DFT results

bare Cu(111) as against amorphous SiO2 with 4.1 × 10¹⁴ OH/cm², initial uptake of methoxo(methyl)bis(methylcyclopentadienyl)hafnium after the inhibitor trimethoxy(propyl)silane (100 Pa; a full layer wherever it stays), precursor at 10 Pa
functional: transition-state theory on r2SCAN+rVV10 (no better than guessing on published processes)
remark: this method missed its lab check on sticking probabilities; first steps on ideal surfaces, not a film's selectivity; one patch of a glass that a learned potential made; the limits are for a further step that takes 1 s or no time; the reference surface relaxed to a lower form; the slab has a lower form; this approach missed its lab check on selectivity; uptake on Cu(111) may be too high
lower bound on log10(r_uptake on Cu(111) / r_uptake on SiO2) at 150 °C: -5.2
lower bound on log10(r_uptake on Cu(111) / r_uptake on SiO2) at 250 °C: -5.1
lower bound on log10(r_uptake on Cu(111) / r_uptake on SiO2) at 350 °C: -4.3
upper bound of log_10(r_Cu(111)/r_SiO2), r = uptake rate, at 150 °C: 0.0
upper bound of log_10(r_Cu(111)/r_SiO2), r = uptake rate, at 250 °C: -0.1
upper bound of log_10(r_Cu(111)/r_SiO2), r = uptake rate, at 350 °C: 0.0